First-principles data

1. Ru(0001), with a full layer of H in fcc hollows, reaction aniline → C6H6N* + H* (by C-H scission), 1.01 nm² cell: RPBE//r²SCAN+rVV10 (remark: r2SCAN+rVV10 missed its lab check on barriers) activation barrier (from the adsorbed state) 2.09 eV, transition-state energy (relative to the separated reactants) 2.48 eV
2. interstitial H in amorphous Ga-Zn oxide (Ga:Zn = 2:1), 168-atom sample no. 7, Fermi level at the conduction band minimum, against ½H2: HSE06 (remark: a learned potential made the glass; not checked against measurements) formation energy at the most stable site (charge +1) -0.34 eV, formation energy at the most stable site (charge -1, counting only the hydride at -1) 0.15 eV
3. tetragonal (P42/nmc) ZrO2 with Sn on 37.5% of the cation sites, stress-free, one quasi-random Zr20Sn12O64 cell: LDA (remark: the same calculation in r2SCAN+rVV10 missed its lab check; functionals disagree widely) mean static permittivity (at fixed strain) 36.8, lowest principal static permittivity (at fixed strain) 18.3, middle principal static permittivity (at fixed strain) 37.4, highest principal static permittivity (at fixed strain) 54.6
4. gas-phase dissociation AlMe(nPr) → Al(nPr) + CH3: B2GP-PLYP-D3(BJ)//ωB97X-D3(BJ) (remark: not checked against measurements) bond dissociation energy at 0 K 1.88 eV
5. gaseous SnMe3(iBu): PBE0-D3(BJ) shortest Sn-C distance (centre to ligand) 2.150 Å, longest Sn-C distance (centre to ligand) 2.162 Å, intrinsic atomic orbital charge on the central Sn 1.16 e, Bader charge on the central Sn 1.59 e
6. IrAl intermetallic (Pm-3m), free-standing 1.33 nm diameter [111] nanowire, 54 atoms per unit cell, composition Al27Ir27: r2SCAN (remark: magnetic here, unlike the bulk, perhaps spuriously; functionals differ widely on its moments; its moments gain little, and may vanish with more k-points) largest atomic magnetic moment 0.15 μB, lowest atomic magnetic moment (negative if opposed to the largest) 0.00 μB, net sum of the atomic magnetic moments (per 54-atom cell) 1.05 μB
7. MoPt2-type VNi2: r2SCAN (remark: not checked against measurements) product ρλ of resistivity and mean free path (constant mean free path, along a) 4.22 ×10⁻¹⁶ Ω m², product ρλ of resistivity and mean free path (constant mean free path, along b) 6.58 ×10⁻¹⁶ Ω m², product ρλ of resistivity and mean free path (constant mean free path, along c) 19.7 ×10⁻¹⁶ Ω m², product ρλ of resistivity and mean free path (constant mean free path, averaged over directions) 6.82 ×10⁻¹⁶ Ω m²
8. body-centered cubic tungsten, diffusion of the Co_W-V_W complex, path: the lowest for long-range travel: PBEsol migration barrier 1.57 eV
9. gas-phase dissociative ionization e⁻ + Ru(CO)4(NMe3) → Ru(CO)3(NMe3) + CO⁺ + 2 e⁻: B2GP-PLYP-D3(BJ)//ωB97X-D3(BJ) (remark: not checked against measurements) thermochemical threshold energy at 0 K 15.21 eV
10. tetragonal perovskite barium titanium oxide, Cu-on-Ti substitution (Cu_Ti): DD-RSH-CAM (remark: the perfect host is probably unstable at 0 K; less sure for a partly filled d or f shell; a charge may not be stable; this method missed its lab check) transition level above valence band (-2/-3) 4.09 eV, transition level below conduction band (-2/-3) 0.27 eV
11. aqueous reaction H3PO4 + Al(OH)2(NHAl(OH)2(H2O))(H2O) → P(O)(OH)2(OAl(OH)2(H2O)) + Al(OH)2(NH2)(H2O), non-ionized species at 1 mol·L⁻¹ in pure water, solvent not modeled explicitly: r²SCAN-D4/SMD//B3LYP-D4 (remark: checked against only a few measurements) Gibbs energy of reaction at 25 °C -70.6 kJ/mol
12. amorphous In-Ga-Zn-O (In:Ga:Zn = 5:1:6), In atom (bonded to 5 O; to 6 O without the defect; 2.26 Å from the defect) at an O vacancy (charge +2; the missing O was bonded to 1 In and 3 Zn; nearest metals Zn at 2.0 Å, In at 2.3 Å, Zn at 2.4 Å, Zn at 2.5 Å and In at 3.6 Å): r2SCAN (remark: not checked against measurements; a learned potential made the glass; without the cell's charged background, about 0.2 eV higher per unit of positive charge; with the core hole its sign may differ) initial-state In 1s binding-energy shift (relative to its element's mean in the defect-free film) 0.26 eV, initial-state In 1s binding-energy shift (relative to the same atom without the defect) 0.67 eV